{"formula": "FeAlP2S6", "case": "2D sheet", "xc": "RPBE", "remark": "doubtful: it includes the strain energy of another functional's geometry", "mixing energy relative to isostructural FePS3 and AlPS3 sheets [meV/atom]": -64.40}